First-principles data

formula, symmetry, system, theory, remark, result, expt.
CH4N3Rb, Pnma, electrons, r²SCAN + spin-orbit coupling, -, maximum PF/τ at 300 K 23 ×10¹⁰ W/(m K² s); maximum PF/τ at 600 K 41 ×10¹⁰ W/(m K² s); maximum PF/τ at 900 K 51 ×10¹⁰ W/(m K² s), -
CaCd2P2, P-3m1, at 300 K, r2SCAN, -, percentage ratio of third-order to harmonic forces under classical thermal sampling 22; % of heat-carrying phonon scattering from 4ph processes 10; percentage contribution of tunneling to thermal conductivity 2, -
CuGaSeS, No. 9, at 600 K, r2SCAN, -, frequency at which the normalised accumulated lattice thermal conductivity reaches 50% 36 cm^-1; frequency at which the normalised accumulated lattice thermal conductivity reaches 90% 66 cm^-1, -
wurtzite BeTe, P63mc, at 600 K, r2SCAN, -, a-axis lattice thermal conductivity of a single 100 nm grain 16 W/(m·K); κL along b in a single 100 nm grain 16 W/(m·K); lattice contribution to the thermal conductivity along c within one grain of size 100 nm 15 W/(m·K), -
Na3VOS3, No. 36, holes, HSE06 + spin-orbit coupling, -, maximum PF/τ at 300 K 4.4 ×10¹⁰ W/(m K² s); maximum PF/τ at 600 K 6.0 ×10¹⁰ W/(m K² s); maximum PF/τ at 900 K 7.1 ×10¹⁰ W/(m K² s), -
Sr(OH)Br, No. 12, -, r2SCAN, without LO-TO splitting, highest phonon wavenumber at q = 0 (without LO–TO splitting) 3790 cm^-1, -
BaBi2O6, P-31m, -, HSE06, -, electronic part of the relative permittivity (εel) 3.76; index of refraction 1.94; Δn 0.275; below-bandgap Fresnel reflectance 0.102; electronic polarizability αe 18.0 Å³ per formula unit, -
clinohedrite (CaZnSiO4·H2O), -, at 600 K, r2SCAN, -, a-axis lattice thermal conductivity 2.6 W/(m·K); phonon thermal conductivity along b 2.1 W/(m·K); κ_lat (c axis) 2.7 W/(m·K), -
L10 NiCu, -, -, r2SCAN, -, average linear thermal expansion coefficient at 1000 K 14.6 ppm/K, -
MgCu4In, No. 216, -, r2SCAN, -, maximum phonon wavenumber 306 cm^-1; first moment of the normalized phonon density of states 157 cm^-1; first-moment Debye temperature 300 K; largest phonon DOS gap 21 cm^-1; ZPVE 29.1 meV atom⁻¹; specific heat at constant volume at 298 K 0.361 J/g·K, -
Cd3Te2Se, Cc, -, r2SCAN, -, "refractive index for polarisation parallel to the b-axis 2.687; refractive index n for polarisation along θ = 48° from z, φ = 0° from x 2.690; refractive index n for polarisation along θ = 42° from z, φ = 180° from x 2.695", -
Ca2MoF8, No. 12, -, r²SCAN+U, without LO-TO splitting, highest phonon wavenumber at q = 0 (without LO–TO splitting) 573 cm^-1, -
rock salt PbSe, No. 225, -, r²SCAN+rVV10, -, bulk modulus B 54 GPa, "bulk modulus = 54 GPa (cubic, from single-crystal elastic constants)"
Na2Pd3O4, No. 71, -, r2SCAN, -, specific heat at constant volume at 298 K 0.423 J/g·K, -
D019 Ti3Al, -, -, r2SCAN, -, "ħω_p,a 1.7 eV; ωp (E ∥ c) 3.1 eV", -
PtSeS, No. 156, at 600 K, r²SCAN+rVV10, -, median mean free path (MFP) of heat-conducting phonons 68 nm; median speed of heat-carrying phonons 2.8 km s⁻¹; median lifetime of heat-carrying phonons 16 ps, -